Crystal  Symmetry  System  Method  Remark  Formation energy [eV]
SnGeSi4  P-3m1  neutral Si vacancy (site 3 of 4), 36-atom cell, from the pure elements  vdW-DF3-opt1  doubtful: it includes the strain energy of another functional's geometry  2.80
ordered W0.25Mo0.75SSe  P-6m2  neutral Se on the Mo site (next to 6 S), supercell size: 36 atoms, reference: pure elements  r2SCAN+D3(BJ)  -  5.96
BaCaZnTe3  Cmcm  neutral Te vacancy (6-fold site), 36-atom cell, from the pure elements  PET-OMat-S+D3(BJ) (machine-learned potential)  -  2.91
ordered Mg0.5Zn0.5Se0.5Te0.5  R3m  neutral Se on the Te site, supercell size: 28 atoms, reference: pure elements  r2SCAN  -  -0.96